When Mo<sub>3</sub>Nb<sub>2</sub>Ti (Cmm2) is calculated with hybrid DFT (HSE06), the calculated VBM–CBM gap is 0.00 eV.

When the (010) surface plane of Fe<sub>2</sub>ScYCGe<sub>2</sub> (Cm) (film 3.9 angstroms in thickness) is calculated with PBEsol+DMFT, the calculated VBM–CBM gap is 0.00 eV.

When the (110) surface plane of Ni<sub>2</sub>PtRh (P4mm) (film 7.5 angstroms in thickness) is calculated with DFT (PBEsol), the calculated VBM–CBM gap is 0.00 eV.

We ran hybrid DFT (HSE06) on the (001) surface of cotunnite PbCl2 (Pnma) (19.9 Å film) and found that its calculated VBM–CBM gap is 3.85 eV. Experiment gives bulk PbCl2 (orthorhombic, Pnma) a band gap of 4.86 eV (5 K, from n=1 and n=2 excitons, assumed hydrogenic, exciton series).

When Sn<sub>5</sub>GeSe<sub>6</sub> (C2/m) is calculated with WC, the calculated VBM–CBM gap is 0.00 eV.

We ran hybrid DFT (HSE06) on the (11-20) surface plane of CdYCsBr<sub>6</sub> (P312) (film 14.3 angstroms in thickness) and found that its calculated VBM–CBM gap is 4.34 eV.

When a (100) thin film of ZnNiRh<sub>4</sub> (slab thickness of about 13 Å, indexed in the ordered cell, Ni atoms nearest the surface replaced with Fe) is calculated with HSE12s, the calculated VBM–CBM gap is 0.00 eV.

When Al<sub>8</sub>Pt<sub>2</sub>RhCo<sub>3</sub> (Cm) is calculated with DFT (PBEsol), the calculated VBM–CBM gap is 0.00 eV.